Computed values

Q: What does DFT-r2SCAN give for CoCu2Ni2 (space group I4mm) (remark: doubtful: it includes the strain energy of another functional's geometry)?
A: The E$_{f}$ is 0.07 eV atom⁻¹.

Q: What does r2SCAN+D3(BJ) give for C$_{28}$H$_{24}$N$_{2}$O$_{4}$Se$_{4}$ (space group No. 2)?
A: The E$_{f}$ is -0.14 eV atom⁻¹.

Q: What does DFT-PBEsol give for Sr$_{3}$Fe$_{2}$CuO$_{8}$ (space group No. 47)?
A: The E$_{f}$ is -2.02 eV atom⁻¹.

Task: estimate the TM result for CdZnSSe (space group Pmm2) (remark: doubtful: it includes the strain energy of another functional's geometry).
Answer: E$_{f}$ -0.61 eV atom⁻¹

Q: What does rev-vdW-DF2 give for CaLiBi (space group No. 194)?
A: The E$_{f}$ is -0.80 eV atom⁻¹.

Q: What does PET-MAD-S 1.6 (machine-learned potential) give for Mg$_{4}$Zn$_{2}$STe$_{5}$ (space group No. 156)?
A: The E$_{f}$ is -0.78 eV atom⁻¹.

Q: What does rVV10 give for FeGe$_{2}$C$_{6}$P$_{6}$ (space group No. 162)?
A: The E$_{f}$ is 0.98 eV atom⁻¹.

Q: What does rev-vdW-DF2 give for IrSb$_{3}$Se$_{3}$S$_{5}$ (space group No. 8)?
A: The E$_{f}$ is -0.29 eV atom⁻¹.